formula & space group & case & method & result \\
\hline
LaMo$_{2}$B$_{2}$N & #139 & - & DFT-PBEsol & volume 13 Å³ per atom \\
Ca3MgO4 & Cmmm & -1.6% uniaxial strain along [001] & DFT-PBEsol & lowest zone-center optical phonon frequency (negative if imaginary) 156.0 1/cm; orientationally averaged electronic relative permittivity ε$_{r}$,∞ 3.800; n$_{∞}$ (orientational average) 1.949 \\